First-principles data

perovskite-type SmRh3B by HSE06 → calculated Eg 0.00 eV
SrO (space group P63/mmc, hexagonal), P63/mmc symmetry prior to optimization by r²SCAN → bulk elastic modulus 75 GPa [measured: SrO (Fm-3m): bulk modulus = 90.6 GPa (isothermal, powder XRD compression)]
Rb2HfI6 (space group R-3) by rVV10 → E_form -1.55 eV atom⁻¹
Be2SnGeP2As2 (space group C2, monoclinic) by GGA-PBEsol → minimum optical phonon frequency ω_min at the Γ point (imaginary modes negative) 94.96 cm-1
marcasite-type FeSe2, (010) plane strained biaxially by +2% by HSE06 → calculated Eg 1.65 eV [measured: unstrained FeSe2 (Pnnm): band gap = 0.9 eV]
TaCuAl (space group Imma, orthorhombic) by GGA-PBEsol → cell volume per atom 14.2 Å³ per atom
LaAlF6 (space group R-3, rhombohedral) by MGGAC (remark: doubtful) → hole effective mass (harmonic mean over directions) 7.158 m_e
AlIr2Sn2 (space group P-3m1, trigonal) by MACE-MPA-0 (machine-learned potential) → minimum optical phonon frequency ω_min at the Γ point (imaginary modes negative) 83.81 cm-1
Pd3LiAg2O6 (space group P2/m, monoclinic) by GGA-PBEsol → bulk elastic modulus 124 GPa
MgAu3B (space group Pm-3m) by LAK → average DOS within approximately ±0.2 eV of the Fermi level 0.286 states/eV per atom
Hf4SiC2As (space group P-6m2, hexagonal) by PET-OMat-S (machine-learned potential) → elastic stiffness coefficient c44 129.9 GPa, Poisson's ratio from the Hill-averaged bulk and shear moduli 0.252, vL (polycrystal) 5.200 km s⁻¹, polycrystalline transverse sound velocity 2.993 km s⁻¹, ΘD (elastic) 394.5 K
PbCd2SSe2 (space group P-3m1, trigonal) by GGA-PBEsol → E_form -0.50 eV atom⁻¹
InCu3S2 (space group C2/m, monoclinic) by GGA-PBEsol (remark: doubtful: the gap is so narrow that the bands may be inverted) → hole effective mass (harmonic mean over directions) 0.298 m_e
La2CCl2 (space group P-3m1, trigonal), in the unit cell of Gd2CCl2 by r²SCAN+D3(BJ) → calculated smallest valence-to-conduction band gap at the same k-point 0.365 eV
Ag2ZnSiSSe3 (space group Cm) by r²SCAN → minimum optical phonon frequency ω_min at the Γ point (imaginary modes negative) 40.92 cm-1
InGaS2Se (space group Cmc21, orthorhombic), ε_[010] = -0.75%, uniaxial by GW (G0W0@r²SCAN) → calculated Eg 2.55 eV